DFT results

When an extra Ba atom in organosilicate glass (SiCOH) with CH2 as a quarter of its bridges (charge +2, Fermi level at mid-gap, mean over cells' lowest sites) is calculated with DD-PBE0 on r²SCAN geometries (remark: not checked against measurements; the glass is a bond-switching model), the solution energy relative to a free barium atom is -3.76 eV.

When Au at an interstitial site (Au_{i}) in titanium disilicide [Fddd] is calculated with RPBE on r²SCAN geometries (remark: not checked against measurements), the dissolution energy of Au, referenced to bulk Au is 3.23 eV.

We ran DFT-r2SCAN on I trapped at a vacancy in wolfram [Im-3m] (vacancy creation plus I insertion from an I2 gas reservoir, I–W coordination number 14) (remark: not checked against measurements) and found that its solution energy without ZPE correction is 5.27 eV and its heat of solution with zero-point correction is 5.29 eV.

We ran optB86b-vdW on r²SCAN geometries on substitutional Si on the Al site (SiAl) in Ti2AlC [P6_3/mmc] (remark: not checked against measurements) and found that its solution energy of Si relative to bulk Si and bulk Al is -0.38 eV.

When an excess Pt atom in non-crystalline Ti37Al27C36 (largest-void insertion with ionic relaxation, mean of the per-site values) is calculated with RPBE on r²SCAN geometries (remark: not checked against measurements; a learned potential made the glass), the E_sol (ref. bulk Pt) is -1.39 eV.

We ran PBEsol on r²SCAN geometries on an extra La atom in organosilicate glass (SiCOH) with one methyl group to each Si (charge +1, Fermi level at mid-gap, mean over cells' lowest sites) (remark: not checked against measurements; the glass is a bond-switching model) and found that its E_sol (ref. bulk La) is -0.26 eV and its solution energy relative to a free lanthanum atom is -5.00 eV.

When C at an interstitial site (C_{i}) in nickel monoaluminide [Pm-3m] (most stable site, C taken from diamond) is calculated with r²SCAN+rVV10 on rescaled r²SCAN geometries (remark: not checked against measurements), the solution energy without ZPE correction is 3.15 eV.

When one H2O molecule in amorphous Ta2O5 (at one cell's lowest site, centred 2.45 Å from the nearest atom of the undisturbed glass, closest contact H to O 1.88 Å) is calculated with PBE0-D3(BJ) on r²SCAN+rVV10 geometries (remark: not checked against measurements; a learned potential made the glass; for the intact gas, which may also react with the glass), the E(host + dissolved gas) − E(host) − E(free gas) is -0.83 eV.

We ran PBEsol on r²SCAN geometries on substitutional Na on the Al site (NaAl) in scandium trialuminide [Pm-3m] (remark: not checked against measurements) and found that its solution energy of Na relative to bulk Na and bulk Al is 1.77 eV.

We ran RPBE on r²SCAN geometries on substitutional Ru on the N site (RuN) in hafnium(III) nitride [Fm-3m] (remark: not checked against measurements) and found that its Ru impurity formation energy, referenced to bulk Ru and N2 is 6.50 eV.

When an excess W atom in non-crystalline W4N (largest-void insertion with ionic relaxation, mean of the per-site values) is calculated with PBEsol on r²SCAN geometries (remark: not checked against measurements; a learned potential made the glass), the E_sol (ref. bulk W) is 1.61 eV.

When one H2O molecule in amorphous Al3O3N (at one cell's lowest site, centred 2.27 Å from the nearest atom of the undisturbed glass, closest contact H to O 1.58 Å) is calculated with r²SCAN+rVV10 (remark: not checked against measurements; a learned potential made the glass; for the intact gas, which may also react with the glass), the E(host + dissolved gas) − E(host) − E(free gas) is -0.71 eV and the zero-point energy (ZPE) contribution to the energy of solution is 0.14 eV.